| formula | symmetry | theory | remark | lowest q = 0 optical phonon frequency ν_opt (minus sign if imaginary) [1/cm] |
|---|---|---|---|---|
| Ti3Mo4 | C2/m, monoclinic | EAM (force field) | - | 98.12 |
| Ag2CuAl2 | C2/m, monoclinic | EAM (force field) | - | 106.7 |
| TiPdAlAs | Pmn2_1, orthorhombic | PET-OMat-S (machine-learned potential) | - | 79.13 |
| Ga5PAs2Sb2 | R3m, rhombohedral | SevenNet-0 (machine-learned potential) | - | 26.42 |
| ZnSiAsBi | R3m, rhombohedral | PET-OMAD-S (machine-learned potential) | - | 41.05 |
| Ta2W2TiC5 | I4/mmm | GGA-PBEsol | - | 93.85 |
| Pb6S5Se | P-3m1, trigonal | GGA-PBEsol | - | 28.84 |
| Ti2CSi | P2_1/m, monoclinic | PET-OMAD-S (machine-learned potential) | - | 185.9 |
| Cd2HgS2Te | P3m1 | PET-OMAD-S (machine-learned potential) | - | 22.00 |
| NaInF4 | R-3m, rhombohedral | SevenNet-0 (machine-learned potential) | - | 105.9 |
| In2GaAl2As5 | R3m | GGA-PBEsol | - | 33.58 |
| Li2MgSnGe2 | R3m, rhombohedral | PET-MAD-S 1.6 (machine-learned potential) | - | 62.95 |
| Co4HfZrSi4 | C2/m, monoclinic | GGA-PBE | - | 99.56 |
| Ru2GeSi | P2_1, monoclinic | PET-OMAD-S (machine-learned potential) | - | 124.4 |
| Nb3Al8 | C2/m, monoclinic | PET-OMat-S (machine-learned potential) | - | 124.9 |
| Fe5Ni | R-3m | GGA-PBE | - | 72.08 |
| Sc2VN3 | P-3m1, trigonal | DFT-LDA | - | 178.1 |
| RhCo | C2/m, monoclinic | GGA-PBEsol | - | 125.0 |
| TaNbRu2 | P4/mmm, tetragonal | r²SCAN | - | 110.1 |
| K5AuSb2 | R-3m | PET-OMat-S (machine-learned potential) | - | 36.03 |
| AlNbO4 | Pbcn, orthorhombic | GGA-PBEsol | - | 94.74 |
| Ag3Al4 | C2/m | EAM (force field) | doubtful: it relaxed to a cell whose proportions differ from the given one's by over 8% | 79.93 |
| BiSbSTe2 | R3m, rhombohedral | MACE-MPA-0+D3(BJ) (machine-learned potential) | - | 51.54 |
| Li2NbBiO6 | R-3, rhombohedral | MACE-MPA-0 (machine-learned potential) | - | 118.5 |